crystal  symmetry  case  functional  refractive index at 405 nm on HSE06's bands  birefringence at 405 nm on HSE06's bands
Ga2AlTe3  C2/m  wavelength: 405  hybrid DFT (HSE06)  3.70  0.416